tetragonal barium titanium oxide was studied in PBEsol, where its relative energy vs. the Amm2 polymorph equals 0.80 meV atom⁻¹.